First-principles data

## ordered Zr0.5Ti0.5W6 in Cmmm, orthorhombic
TPSS results
remark: doubtful: it includes the strain energy of another functional's geometry
excess enthalpy over a mechanical mixture of Fmmm TiW6 and Fmmm ZrW6: 0.797 meV/atom